Ni$_7$As$_2$Te (I4/mmm, tetragonal), $\mathrm{Zn_{Ni}}$ defect (12-fold site), 7.14% Zn doping by PBEsol+DMFT -> largest persistent d-electron local moment in the paramagnet 0.101 μB, maximum equal-time d-shell moment 0.990 μB
HfCo$_5$ (F$\bar{4}$3m, cubic) by PBEsol+DMFT -> largest persistent d-electron local moment in the paramagnet 1.363 μB, maximum equal-time d-shell moment 1.762 μB
Mn4LiCo7Si4 (Fd-3m), far pair by PBEsol+DMFT -> largest persistent d-electron local moment in the paramagnet 3.368 μB, maximum equal-time d-shell moment 3.545 μB
A15 Ta$_3$Au, Au-site vanadium, 12.5% V doping by PBEsol+DMFT -> largest persistent d-electron local moment in the paramagnet 0.154 μB, maximum equal-time d-shell moment 1.843 μB
Co$_2$Ge$_3$O$_8$ (C2/m, monoclinic), (100) surface plane, d$_{slab}$ = 14.3 Å by PBEsol+DMFT -> largest persistent d-electron local moment in the paramagnet 2.915 μB, maximum equal-time d-shell moment 2.931 μB
MnFe$_2$PdNi$_2$ (P4/mmm, tetragonal), (110) surface plane, d$_{slab}$ = 5.5 Å by PBEsol+DMFT -> largest persistent d-electron local moment in the paramagnet 3.943 μB, maximum equal-time d-shell moment 4.019 μB
Zr$_2$V$_2$C$_3$N (C2/m, monoclinic) by PBEsol+DMFT -> largest persistent d-electron local moment in the paramagnet 0.163 μB, maximum equal-time d-shell moment 1.761 μB, QP mass enhancement 1.220
RhCo$_4$ (R$\bar{3}$m, rhombohedral), (0001) surface plane, d$_{slab}$ = 10.1 Å by PBEsol+DMFT -> largest persistent d-electron local moment in the paramagnet 1.115 μB, maximum equal-time d-shell moment 1.738 μB, QP mass enhancement 2.628
CuCr$_5$Se$_8$ (I$\bar{4}$m2, tetragonal) by PBEsol+DMFT -> largest persistent d-electron local moment in the paramagnet 3.927 μB, maximum equal-time d-shell moment 4.080 μB
FeCo$_2$ (C2/m, monoclinic), (110) surface plane, d$_{slab}$ = 3.4 Å by PBEsol+DMFT -> largest persistent d-electron local moment in the paramagnet 2.792 μB, maximum equal-time d-shell moment 2.929 μB
InFeIr$_2$O$_7$ (Imma, orthorhombic) by PBEsol+DMFT (remark: not the ground state) -> largest persistent d-electron local moment in the paramagnet 4.721 μB, maximum equal-time d-shell moment 4.753 μB
Fe7Ni2 (P-3m1), (0001) surface, 14.6 Å film by PBEsol+DMFT -> largest persistent d-electron local moment in the paramagnet 2.677 μB, maximum equal-time d-shell moment 2.846 μB